Computed values

r2SCAN predicts that CaZnAs2 [P4/nmm] has an unscreened free-electron (Drude) plasma energy of 5.10 eV, a lowest bare plasma energy over all polarisations of 0.47 eV, an energy of the lowest plasmon mode of 2.01 eV, a width of the transparent region above the plasmon frequency of 0.00 eV, a solar energy absorption of an opaque layer of 50 % and a VLT (10 nm film) of 67 %.
r²SCAN+rVV10 predicts that K2LaUTe4 [P2/m] has a magnetic moment of 0.4 Bohr magnetons per atom.
r²SCAN shifted to the HSE06 gap predicts that Cs2Be3S4 [Ibam] has a refractive index along the a axis at 589 nm of 2.13, a n (E ∥ b, λ = 589 nm) of 2.13 and a n (E ∥ c, λ = 589 nm) of 2.10.
r2SCAN gives La3Rh4Sn13 [Pm-3n] an elastic stiffness C11 of 166 GPa, an elastic stiffness C12 of 52.2 GPa and an elastic stiffness C44 of 47.3 GPa.
r²SCAN+U predicts that BiSnMoO6 [P42nm] has a nearest-neighbour Mo–O distance of 1.89 Å, a nearest-neighbour Sn–O distance of 2.04 Å and a nearest-neighbour Bi–O distance of 2.22 Å.
r2SCAN predicts that La4FeSn8 [Pmm2] has an elastic stiffness C44 of 33.8 GPa, an elastic stiffness C55 of 38.4 GPa and an elastic stiffness C66 of 47.4 GPa.
r2SCAN predicts that Ba6IrGa [Pm] has a Ba 5d partial density of states at the Fermi level per eV per Ba atom of 0.71, an Ir 5d partial density of states at the Fermi level per eV per Ir atom of 0.32, a Ga 4s partial density of states at the Fermi level per eV per Ga atom of 0.030 and a Ga 4p partial density of states at the Fermi level per eV per Ga atom of 0.40.
r²SCAN+rVV10 gives C10H9Cl2N3O5 [P-1] an average Bader charge of C of 0.66 e, an average Bader charge of H of 0.43 e, an average Bader charge of O of -1.21 e, an average Bader charge of N of -1.33 e and an average Bader charge of Cl of -0.22 e.